Calculated properties

Compound  Case  Theory  sum of Al atomic spin populations [electrons]  sum of N atomic spin populations [electrons]  sum of Sc atomic spin populations [electrons]
wurtzite aluminum nitride  scandium–nitrogen defect pair (Sc_Al–N_i), charge 0, spin 1/2, about Cs symmetry  PBEsol on HSE06 geometries  0.10  0.91  -0.01